r2SCAN meta-GGA gives an O vacancy with added F near the interface of amorphous Al2O3 on β-Ga2O3(-201) (1.0 Å into the amorphous Al2O3 from interface 2) (remark: one site in one model; a lower structure may be missing; not checked against measurements) a passivation reaction energy (negative if exothermic) exchanging atoms with F2 molecules (Fermi level at mid-gap of β-Ga2O3) of -4.21 eV and a passivation reaction energy (negative if exothermic) from HF, releasing 1/2 H2 (Fermi level at mid-gap of β-Ga2O3) of -1.39 eV.
HSE06 hybrid DFT predicts that C on O's site with added F near the interface of amorphous HfO2 on amorphous InGaZnO4 (6.1 Å into the amorphous InGaZnO4 from interface 1) (remark: one site in one model; includes a wider rearrangement of the stack; an unsure charge correction; not checked against measurements) has a ΔE_pass relative to F2 molecules, E_F at mid-gap of a-InGaZnO4 (negative = exothermic) of -2.22 eV and an energy of reaction for passivation from HF with 1/2 H2 given off, Fermi energy at midgap of amorphous InGaZnO4 (negative = exothermic) of 0.69 eV.
HSE06 hybrid DFT predicts that an O vacancy with added 2 F near the interface of SiO2 on Si(001) (model 2) (distance from interface 1 into the Si: 0.8 Å) (remark: one site in one model; not checked against measurements) has a passivation energy E_pass vs. molecular F2 (E_F = E_v + E_g/2 of Si, exothermic if negative) of -7.17 eV and a passivation reaction energy (negative if exothermic) from 2 HF, releasing H2 (Fermi level at mid-gap of Si) of -1.36 eV.
HISS gives an O vacancy plus F close to the interface between orthorhombic-phase Hf0.5Zr0.5O2(100) and amorphous SiO2 (1.8 Å beyond interface 2, inside orthorhombic Hf0.5Zr0.5O2) (remark: one site in one model; not checked against measurements) a reaction energy of passivation, atoms exchanged with F2 molecules (negative if exothermic), E_F at gap center of orthorhombic Hf0.5Zr0.5O2 of -5.11 eV and a passivation reaction energy (negative if exothermic) from HF, releasing 1/2 H2 (Fermi level at mid-gap of orthorhombic Hf0.5Zr0.5O2) of -2.07 eV.
HSE06 hybrid DFT predicts that an O vacancy with added 2 F near the interface of SiO2 on Si0.75Ge0.25(001) strained to Si (at a depth of 0.4 Å in amorphous SiO2 from interface 1) (remark: one site in one model; not checked against measurements) has a passivation energy referenced to molecular F2 (negative = exothermic, E_F at mid-gap of Si0.75Ge0.25) of -8.29 eV and a passivation reaction energy (negative if exothermic) from 2 HF, releasing H2 (Fermi level at mid-gap of Si0.75Ge0.25) of -2.48 eV.
HISS gives an N dangling bond plus added F (two Si back-bonds) near the Si3N4/Al0.25Ga0.75N polar-face interfaces (Al0.25Ga0.75N(0001) metal face/a-Si3N4 interface 1, 3.3 Å into the Si3N4) (remark: one site in one model; the defect moves or rebonds away from this site; the site was built around H, so may be tight; a lower structure may be missing; the passivant doesn't stay bonded at the defect; not checked against measurements) a passivation energy referenced to molecular F2 (negative = exothermic, E_F at mid-gap of Al0.25Ga0.75N) of -1.29 eV and a passivation reaction energy (negative if exothermic) from HF, releasing 1/2 H2, Fermi level at mid-gap of Al0.25Ga0.75N of 1.75 eV.
HISS predicts that a Si dangling bond (backed by two Si and one O) with added F near the interface of Al-doped HfO2/SiO2 on Si(001) (0.5 Å into the silicon from its lower (001) interface with SiO2 (interface 4)) (remark: one site in one model; the site was built around H, so may be tight; a lower structure may be missing; not checked against measurements) has a passivation energy E_pass vs. molecular F2 (E_F = E_v + E_g/2 of Si, exothermic if negative) of -5.70 eV and a reaction energy for passivation by HF with release of 1/2 H2 (E_F at Si mid-gap, negative = exothermic) of -2.66 eV.
HSE06 hybrid DFT gives an O vacancy plus F close to the interface between Al2O3 and the (0001) face of GaN (Al2O3/GaN interface #1 (Ga-polar, (0001)), 1.1 Å on the amorphous Al2O3 side) (remark: one site in one model; includes a wider rearrangement of the stack; a lower structure may be missing; not checked against measurements) a passivation energy referenced to molecular F2 (negative = exothermic, E_F at mid-gap of GaN) of -4.67 eV and a passivation reaction energy (negative if exothermic) from HF, releasing 1/2 H2, Fermi level at mid-gap of GaN of -1.77 eV.
HSE06 hybrid DFT gives an O vacancy with added 2 F near the interface of SiO2 on Si0.5Ge0.5(001) strained to Si (in the Si0.5Ge0.5, 0.3 Å away from interface 1) (remark: one site in one model; not checked against measurements) a passivation energy referenced to molecular F2 (negative = exothermic, E_F at mid-gap of Si0.5Ge0.5) of -7.98 eV and a passivation reaction energy (negative if exothermic) from 2 HF, releasing H2 (Fermi level at mid-gap of Si0.5Ge0.5) of -2.17 eV.
r2SCAN meta-GGA predicts that an O vacancy with added 2 F near the interface of SiO2 on the polar faces of 4H-SiC (depth 3.1 Å from interface 1 into amorphous SiO2, 4H-SiC Si face (0001)) (remark: one site in one model; its depth differs with its charge; not checked against measurements) has a reaction energy ΔE for passivation with F2 molecules as the atom reservoir (ΔE < 0 if exothermic, E_F at midgap in 4H-SiC) of -9.91 eV and a passivation reaction energy (negative if exothermic) from 2 HF, releasing H2 (Fermi level at mid-gap of 4H-SiC) of -4.28 eV.
HISS gives near-interfacial V_O defect containing 2 added F atoms, m-HfO2(001) on a-SiO2 (0.7 Å from interface 1 in m-HfO2) (remark: one site in one model; not checked against measurements) a passivation reaction energy (negative if exothermic) exchanging atoms with F2 molecules (Fermi level at mid-gap of monoclinic HfO2) of -7.94 eV and a passivation reaction energy (negative if exothermic) from 2 HF, releasing H2 (Fermi level at mid-gap of monoclinic HfO2) of -1.86 eV.
HSE06 hybrid DFT gives an O vacancy with added F near the interface of amorphous ZrO2 on amorphous SiO2 (0.3 Å into the amorphous ZrO2 from interface 1) (remark: one site in one model; a lower structure may be missing; not checked against measurements) a ΔE_pass relative to F2 molecules, E_F at mid-gap of a-ZrO2 (negative = exothermic) of -4.53 eV and an energy of reaction for passivation from HF with 1/2 H2 given off, Fermi energy at midgap of amorphous ZrO2 (negative = exothermic) of -1.62 eV.